Computed values

* CaMg₂Cu₄ (I4/mmm, No. 139), neutral Ca vacancy (V_{Ca}), 28 atoms per supercell: r2SCAN mean radial displacement of the defect's first coordination shell (positive outward) -0.095 Å, maximum host-atom displacement 0.294 Å